formula, space group, system, method, mean electronic relative permittivity, long-wavelength refractive index (mean over directions)
tetragonal FrTl2NbS4, "I-42m, tetragonal", -0.8% [110] uniaxial strain, r2SCAN+D3(BJ)-ATM, 5.039, 2.245